I41/amd Sn(101) on R-3m Ti8C5(01-15), fit 3 | r²SCAN+rVV10 | work of separation 2.68 J/m² | shortest distance across 2.34 Å | contact potential 0.265 eV
tetragonal CdZnTe2 (100) [zincblende (110)] with a hexagonal boron nitride (0001) overlayer | r²SCAN+rVV10 | work of separation 0.225 J/m² | shortest distance across 3.60 Å | interface dipole -0.193 eV